DFT results

With r²SCAN, we obtain for Z phase (CrNbN) a total magnetic moment per atom of 0.00 Bohr magnetons per atom.

With r2SCAN+U, we obtain for CuIn2TiO6 (space group Pmma, No. 51) a total magnetic moment per atom of 0.00 Bohr magnetons per atom.

Calculations on Pb2HgCl6 (space group P-1, No. 2) with r2SCAN+rVV10 yield a total magnetic moment per atom of 0.00 Bohr magnetons per atom.

Calculations on Ba3Ca3GaBi2 (space group P-62m, No. 189) with r2SCAN+rVV10 yield a total magnetic moment per atom of 0.11 Bohr magnetons per atom.